{"formula": "monoclinic Bi12MnO20", "sg": "C2", "xc": "r2SCAN+U", "out-of-plane hole effective mass (⊥ ab) [m_0]": 10, "a-axis hole effective mass [m_0]": 32}
{"formula": "monoclinic KCrUO6(NO3)", "sg": "P21/c", "xc": "r2SCAN shifted to the HSE06 gap", "long-wavelength index of refraction": 1.84, "high-frequency relative permittivity": 3.40, "real refractive index (589 nm)": 1.90, "long-wavelength birefringence": 0.029, "birefringence value (Δn) at λ = 589 nm": 0.046, "νd": 19}